Simulation summary

According to HISS, Mo₂Zr₂S₅Te₃ [P3m1] (in the unit cell of Mo₂W₂S₅Te₃) has a calculated band-gap energy of 0.0 eV.

At the LDA level, WCu₇ [Fm3̄m] shows a DOS within ~0.2 eV of E_F of 1.040 states/eV per atom.